DFT-r2SCAN gives Pt₂HfIn in P6₃/mmc a Pt 5d electron count per atom (filled states) of 8.9, an occupied Pt 5d band centre relative to EF of -3.68 eV, a Hf 5d electron count per atom (filled states) of 2.8, an occupied Hf 5d band centre relative to EF of -2.87 eV, an In 5s electron count per atom (filled states) of 1.1 and an occupied In 5s band centre relative to EF of -6.63 eV.
DFT-r2SCAN gives Eu₂Tl₃In in P3m1 a Eu 5d electron count per atom (filled states) of 1.5, an occupied Eu 5d band centre relative to EF of -3.04 eV, a Eu 4f electron count per atom (filled states) of 6.9, an occupied Eu 4f band centre relative to EF of -0.49 eV, a Tl 6s electron count per atom (filled states) of 1.2 and an occupied Tl 6s band centre relative to EF of -7.01 eV.